1. amorphous In-Ga-Zn oxide (In:Ga:Zn = 4:2:3), O atom (neighbours Zn at 1.94 Å (which has 4 O), Zn at 2.06 Å (4 O), In at 2.15 Å (5 O), In at 2.21 Å (5 O)), defect-free, quenched sample 5, 1 eV broadening, energy scale calibrated to ZnO's measured peak: r2SCAN with a full core hole (remark: such values missed their lab check; a learned potential made the glass) peak energy of the O K-edge absorption (5th of 5 peaks) 546.4 eV
2. amorphous In-Ga-Zn-O (In:Ga:Zn = 3:1:1), O atom (neighbours Ga at 1.90 Å (which has 5 O), In at 2.01 Å (4 O), In at 2.03 Å (5 O); 2.67 Å from the defect) at an O vacancy (charge 0; the missing O was bonded to 4 In; nearest metals In at 1.9 Å, In at 2.3 Å, In at 2.6 Å, In at 2.6 Å and In at 2.8 Å), broadening = 1 eV, energy calibrated to expt. ZnO peak: r2SCAN with a full core hole (remark: such values missed their lab check; a learned potential made the glass; it may ionize in a larger cell) peak energy of the O K-edge absorption (5th of 5 peaks) 546.7 eV
3. amorphous In-Ga-Zn-O (In:Ga:Zn = 10:1:1), O atom (neighbours In at 2.05 Å (which has 5 O), In at 2.09 Å (6 O), In at 2.10 Å (4 O); 2.18 Å from the defect) at an O vacancy (charge +2; the missing O was bonded to 4 In; nearest metals In at 2.2 Å, In at 2.4 Å, In at 2.7 Å, In at 2.8 Å and In at 3.5 Å), broadening = 1 eV, energy calibrated to expt. ZnO peak: r2SCAN with a full core hole (remark: such values missed their lab check; a learned potential made the glass) peak energy of the O K-edge absorption (5th of 5 peaks) 546.9 eV
4. amorphous Ga-Zn oxide (Ga:Zn = 1:1), O atom (neighbours Ga at 1.83 Å (which has 4 O), Zn at 1.89 Å (4 O), Ga at 1.90 Å (5 O)), defect-free, quenched sample 4, 1 eV broadening, energy scale calibrated to ZnO's measured peak: r2SCAN with half a core hole (remark: such values missed their lab check; a learned potential made the glass) peak energy of the O K-edge absorption (5th of 5 peaks) 545.3 eV
5. amorphous In-Zn mixed oxide with a molar In-to-Zn ratio of 5:1, O atom (neighbours Zn at 1.93 Å (which has 4 O), Zn at 1.99 Å (4 O), In at 2.07 Å (6 O)), sample 2, generated by quenching, no defect introduced, smeared by 1 eV, energy axis anchored to the peak position measured for ZnO: LAK with a full core hole on r2SCAN geometries (remark: such values missed their lab check; a learned potential made the glass) peak energy of the O K-edge absorption (5th of 5 peaks) 546.2 eV
6. amorphous In-Ga-Zn-O (In:Ga:Zn = 3:1:2), O atom (neighbours Zn at 2.02 Å (which has 4 O), Zn at 2.02 Å (4 O), In at 2.08 Å (5 O), In at 2.10 Å (5 O); 2.67 Å from the defect) at an O vacancy (charge +2; the missing O was bonded to 4 In; nearest metals In at 2.0 Å, In at 2.3 Å, In at 2.4 Å, In at 2.4 Å and Ga at 3.3 Å), broadening = 1 eV, energy calibrated to expt. ZnO peak: LAK with a full core hole on r2SCAN geometries (remark: such values missed their lab check; a learned potential made the glass; includes a lasting rearrangement of the glass) peak energy of the O K-edge absorption (5th of 5 peaks) 542.2 eV